Simulation summary

With ωB97M-V with measured sublimation enthalpies and rev-vdW-DF2's formation energy of the solid, we obtain for the reaction 2 TaBr5(g) + 11 Al(CH3)3(g) → Ta2Al(s) + 10 Al(CH3)2Br(g) + 13 CH3(g) (remark: this method missed its lab check) an enthalpy of reaction at 298 K of 16.10 eV.
With ωB97M(2) with measured sublimation enthalpies and rev-vdW-DF2's formation energy of the solid, we obtain for the reaction 3 Rh(CH2CHCH2)(CO)2(g) + 4/3 Si3H8(g) → Rh3Si4(s) + 3 CH3CHCH2(g) + 6 CO(g) + 23/6 H2(g) (remark: the same calculation in ωB97M-V missed its lab check) an enthalpy of reaction at 298 K of -5.54 eV.
With ωB97M(2) with measured sublimation enthalpies and rev-vdW-DF2's formation energy of the solid, we obtain for the reaction Ti(CH3CH(CH3)O)4(g) + 2 SiH3CH3(g) → TiSi2(s) + 4 CH3C(CH3)O(g) + 2/3 CH3CCH(g) + 20/3 H2(g) (remark: the same calculation in ωB97M-V missed its lab check) an enthalpy of reaction at 298 K of 6.93 eV.
Calculations on the reaction Ir(C2H4)2Cp(g) + 1/2 H2(g) → Ir(s) + CpH(g) + 2 C2H4(g) with ωB97M(2) with measured sublimation enthalpies (remark: the same calculation in ωB97M-V missed its lab check) yield an enthalpy of reaction at 298 K of 0.89 eV.
Calculations on the reaction Co(EtCp)2(g) + 2/3 Si3H8(g) → CoSi2(s) + 2 cyclo[C(CHCH3)CHCHCHCH](g) + 11/3 H2(g) with ωB97M(2) with measured sublimation enthalpies and rev-vdW-DF2's formation energy of the solid (remark: the same calculation in ωB97M-V missed its lab check) yield an enthalpy of reaction at 298 K of 1.34 eV.
With CCSD(T) with measured sublimation enthalpies, we obtain for conversion of one Mo(CH2CHCHCH2)3(g) with 12 H2O(g) to Mo(s), releasing 12 CO(g) and 21 H2(g) an enthalpy of reaction at 298 K of 12.57 eV.
Calculations on the reaction Ru(dmbd)(CO)3(g) + 2 CH3CH(CH3)OH(g) → Ru(s) + 2 CH3C(CH3)O(g) + 2 CH3CCH(g) + 3 HCHO(g) (dmbd: 2,3-dimethylbutadiene) with CCSD(T) with measured sublimation enthalpies yield an enthalpy of reaction at 298 K of 6.56 eV.
With ωB97M(2) with measured sublimation enthalpies and rev-vdW-DF2's formation energy of the solid, we obtain for the reaction 2 RuCp2(g) + 3 SiH4(g) → Ru2Si3(s) + 10 C2H2(g) + 6 H2(g) (remark: the same calculation in ωB97M-V missed its lab check) an enthalpy of reaction at 298 K of 16.85 eV.
Calculations on the reaction Ta(CH3)3Cl2(g) + 5 AlI3(g) → Ta(s) + 3 Al(CH3)I2(g) + 2 AlClI2(g) + 5/2 I2(g) with CCSD(T) with measured sublimation enthalpies yield an enthalpy of reaction at 298 K of 3.50 eV.
With CCSD(T) with measured sublimation enthalpies, we obtain for nickel deposition via Ni(CO)4(g) → Ni(s) + 4 CO(g) an enthalpy of reaction at 298 K of 1.86 eV.
With CCSD(T) with measured sublimation enthalpies and rev-vdW-DF2's formation energy of the solid, we obtain for the reaction NiCp2(g) + 2 SiH3Cl(g) → NiSi(s) + 2 CpH(g) + SiCl2(g) + 2 H2(g) an enthalpy of reaction at 298 K of 0.05 eV.
Calculations on the reaction Ni(tmeda)Cl2(g) + 2 SiH3CH3(g) → NiSi2(s) + tmeda(g) + C2H2(g) + 4 H2(g) + 2 HCl(g) (tmeda: tetramethylethylenediamine) with CCSD(T) with measured sublimation enthalpies and rev-vdW-DF2's formation energy of the solid yield an enthalpy of reaction at 298 K of 3.44 eV.